Calculated properties

- H/Mo(110) at a coverage of 3.6 atoms/nm², recoil ejection of MoH from the surface, kick along the outward normal to the group MoH as a whole with ligands that it shared with its neighbours, which has 10 Mo-Mo and 2 H-Mo bonds to the surface and whose Mo lies 1.07 Å below the highest atom, 0.84 nm² cell at 0 K: RPBE on r2SCAN geometries (remark: the same calculation in r2SCAN missed its lab check on differences between elements' cohesive energies) frozen-atom removal energy (to take neutral MoH far away with every atom frozen) 7.99 eV